We ran rev-vdW-DF2//r²SCAN+rVV10 on the ligand transfer O* + Hhfac → O-H* + hfac*, which hands hfac to a top Al atom (originally bonded to 3 O) on α-Al2O3 (0001), clean surface (surface unit cell of 1.37 nm²) (remark: not checked against measurements; a barrierless path may exist; a higher saddle may lie on the way; a lower path may exist; the saddle covers only a later part of the step; the saddle may be that of another motion) and found that its activation barrier (from the start of the path) is 0.55 eV, its transition-state energy (relative to the separated reactants) is -1.90 eV and its overall barrier (largest rise from any state to a later one) is 0.55 eV.
We ran PBEsol on r²SCAN+rVV10 geometries on a short-circuited Ag(001)/KNbO3(001)/Ag(001) capacitor with a tetragonal P4mm film (17 cation planes thick, ending in NbO2, fcc Ag strained to fit the film, abrupt single-domain model, polarity named as it started) (remark: not checked against measurements; the film lost most of its polarization as it relaxed; sensitive to the k-mesh; carriers spilled into the film in r2SCAN+rVV10, so barriers and fields reflect a pinned band edge, not the interface; rough, as the potential in the film isn't linear) and found that its out-of-plane electric field in the film (negative if it opposes the polarization) is 0.1 MV/cm.
When the gas-phase reaction PH2(OEt) → PH2(OH) + C2H4 is calculated with PBE0-D3(BJ) (remark: not checked against measurements), the reaction enthalpy at 298 K is 83.6 kJ/mol and the reaction entropy at 298 K and 1 bar is 157 J/(mol K).
When a Cl atom (in AlCl2; bonded to Al; one of 2 alike) of reacted AlMeCl2 (split into AlCl2 (on Si) and CH3 (on Si)) on bare Si(100), with buckled dimers (p(2×2)) (coverage 0.85 per nm²) is calculated with r²SCAN ΔSCF on r²SCAN+rVV10 geometries (remark: not checked against measurements; other products may be lower), the core-level Cl 2p3/2 binding-energy shift (relative to Cl bonded to Al in gaseous AlMeCl2) is -1.32 eV, the initial-state part of the Cl 2p3/2 shift (relative to Cl bonded to Al in gaseous AlMeCl2) is 0.50 eV and the final-state (screening) part of the Cl 2p3/2 shift (relative to Cl bonded to Al in gaseous AlMeCl2) is -1.82 eV.
When the aqueous oxidation of the Si-As bond of SiH2(OH)-AsH2 (a cluster model of arsenic-doped silicon) by H2O2 (stepwise oxidative pathway, 1 M etchant, 3 added explicit waters) is calculated with ωB97M-V/SMD//B3LYP-D4 (remark: this method missed its lab check), the gas-phase electronic part of the Gibbs energy barrier at 25 °C is 47.2 kJ/mol, the continuum solvation part of the Gibbs energy barrier at 25 °C is 3.4 kJ/mol, the zero-point part of the Gibbs energy barrier at 25 °C is -0.1 kJ/mol, the thermal enthalpy part of the Gibbs energy barrier at 25 °C is -3.8 kJ/mol and the entropic (-TΔS) part of the Gibbs energy barrier at 25 °C is 57.4 kJ/mol.
When a Pbcn HfO2 (100) slab in vacuum (6 cation layers) (planes indexed using lattice constants 4.9, 5.7, 5.2 Å, after adsorption of 1 H2O on each face of the 30 Å² cell) is calculated with r²SCAN+rVV10 (remark: not checked against measurements), the mean bond length of OH bound to 2 cations (at the surface) is 2.11 Å and the mean Bader charge of OH bound to 2 cations (at the surface) is -0.67 e.
We ran HSE06 on the (V_Zr–F_O) defect complex in monoclinic ZrO2 (lowest formation energy configuration for each q) (remark: not checked against measurements) and found that its relaxation volume (charge -3, Fermi level at the valence band top) is 6.2 Å³, its relaxation volume (charge -3, Fermi level at the conduction band bottom) is 7.9 Å³, its slope of the formation energy with tensile biaxial strain in the (001) plane (charge -3, Fermi level at the valence band top) is -210 meV/% and its slope of the formation energy with tensile strain under uniaxial stress along [100] (charge -3, Fermi level at the valence band top) is -145 meV/%.
We ran rev-vdW-DF2//r²SCAN+rVV10 on the reaction O-SiH3* + NH2 → O-SiH2* + NH3 (hydrogen abstraction by a radical; following O-H* + SiH3(NiPr2) → O-SiH3* + HNiPr2; the grafted Si is bonded to one O of the surface) on hydroxylated α-cristobalite SiO2(101) (single silanols, 4.9 OH/nm²) (1.63 nm² surface cell) (remark: not checked against measurements; no other adsorption site was searched) and found that its adsorption energy before reaction (negative if bound) is -0.46 eV.